- ScCsSeTe (R3m): r2SCAN hole effective mass (harmonic mean over directions) 0.370 m_0
- MnSrCs2I6 (Fm-3m): HSEsol (remark: doubtful) hole effective mass (harmonic mean over directions) 0.616 m_0
- Al2SSe2 (Cm): LDA hole effective mass (harmonic mean over directions) 0.833 m_0
- BSeF (R3m): LDA hole effective mass (harmonic mean over directions) 0.334 m_0, Hill shear modulus 29.25 GPa, VRH-averaged elastic modulus E 72.03 GPa, elastic stiffness coefficient c11 179.5 GPa, elastic stiffness coefficient c12 30.10 GPa
- Fr3OBr (P6_3/mmc): PBEsol (remark: doubtful) hole effective mass (harmonic mean over directions) 1.554 m_0
- NbAg3Se4 (P-43m): AM05 hole effective mass (harmonic mean over directions) 0.620 m_0
- Ga2MgTe3Se (P1): MS1 hole effective mass (harmonic mean over directions) 0.401 m_0, mixing energy relative to MgGa2Te4 and MgGa2Se4 in the I-4 structure 8.543 meV atom⁻¹
- GaTl3O4Cl4 (Fmm2): r²SCAN+D4 hole effective mass (harmonic mean over directions) 1.919 m_0, frequency of the highest optical mode at Γ in the computed cell 628.2 cm^-1, mixing energy relative to TlOCl and GaOCl in the Pmmn structure 25.97 meV atom⁻¹
- Mg3ZnSe4 (P4/mmm): r2SCAN (remark: doubtful) hole effective mass (harmonic mean over directions) 0.533 m_0
- Al5As4Sb (Imm2): r²SCAN+D3(BJ)-ATM hole effective mass (harmonic mean over directions) 0.342 m_0
- TaBiSr2O6 (R-3): PBEsol hole effective mass (harmonic mean over directions) 0.475 m_0, Hill shear modulus 39.27 GPa, VRH-averaged elastic modulus E 107.1 GPa, elastic stiffness coefficient c11 232.3 GPa, elastic stiffness coefficient c12 119.2 GPa, elastic stiffness coefficient c13 78.97 GPa
- HgCd2Se2S (Cm): EV93 hole effective mass (harmonic mean over directions) 0.263 m_0
- Mg2Ga2Se5 (P-3m1): r²SCAN+D3(BJ) hole effective mass (harmonic mean over directions) 0.628 m_0
- TaHfLuO6 (P4_2nm): PBEsol hole effective mass (harmonic mean over directions) 2.988 m_0, Hill shear modulus 93.76 GPa, VRH-averaged elastic modulus E 244.6 GPa, elastic stiffness coefficient c11 262.1 GPa, elastic stiffness coefficient c12 186.7 GPa
- IrPTe (P213): SOGGA11 hole effective mass (harmonic mean over directions) 0.334 m_0, Hill shear modulus 110.2 GPa, VRH-averaged elastic modulus E 275.9 GPa, elastic stiffness coefficient c11 379.3 GPa, elastic stiffness coefficient c12 88.23 GPa
- Ga2Al2SbAs3 (Pmm2): MGGAC hole effective mass (harmonic mean over directions) 0.259 m_0
- HfSn2SiO6 (R3): TASK hole effective mass (harmonic mean over directions) 0.488 m_0
- HgSnS2 (P3m1): r2SCAN (remark: doubtful: the gap is so narrow that the bands may be inverted) hole effective mass (harmonic mean over directions) 0.526 m_0
- Al2Ga2N3P (Cmm2): LDA (remark: doubtful: the gap is so narrow that the bands may be inverted) hole effective mass (harmonic mean over directions) 0.344 m_0
- HfGeO4 (I-4m2): PBEsol (remark: doubtful) hole effective mass (harmonic mean over directions) 3.804 m_0
- InB3N4 (Cm): PBEsol (remark: doubtful: two programs disagree under PBEsol) hole effective mass (harmonic mean over directions) 0.613 m_0
- Rb3CsBr3I (Amm2): PBEsol (remark: doubtful) hole effective mass (harmonic mean over directions) 1.617 m_0
- AlZn2AgO4 (I-42m): PBEsol (remark: doubtful: the gap is so narrow that the bands may be inverted) hole effective mass (harmonic mean over directions) 2.305 m_0
- LaNaTe2 (R-3m): PBEsol hole effective mass (harmonic mean over directions) 0.802 m_0, Hill shear modulus 16.03 GPa, VRH-averaged elastic modulus E 40.56 GPa, elastic stiffness coefficient c11 59.25 GPa, elastic stiffness coefficient c12 18.18 GPa
- Ga2SeS4 (C2/m): rMGGAC hole effective mass (harmonic mean over directions) 0.869 m_0
- AlAuSe2 (P4_2/m): PBEsol hole effective mass (harmonic mean over directions) 0.583 m_0, Hill shear modulus 7.04 GPa, VRH-averaged elastic modulus E 18.20 GPa, elastic stiffness coefficient c11 17.67 GPa, elastic stiffness coefficient c12 10.34 GPa
- AlInZn3S6 (R3): PBEsol+D3(BJ) hole effective mass (harmonic mean over directions) 0.651 m_0
- B6As5N (P31m): GLLB-SC hole effective mass (harmonic mean over directions) 0.335 m_0
- GaNaGe (P6_3/mmc): PBEsol (remark: doubtful) hole effective mass (harmonic mean over directions) 0.316 m_0
- InK4IBr4 (I4/m): r2SCAN (remark: doubtful) hole effective mass (harmonic mean over directions) 0.467 m_0
- Be2Rb2Br5Cl (Cm): PBEsol hole effective mass (harmonic mean over directions) 1.560 m_0, frequency of the highest optical mode at Γ in the computed cell 549.1 cm^-1, mixing energy relative to RbBeCl3 and RbBeBr3 in the Cmc21 structure 0.118 meV atom⁻¹
- Cd2BeSe3 (P3m1): GLLB-SC hole effective mass (harmonic mean over directions) 0.367 m_0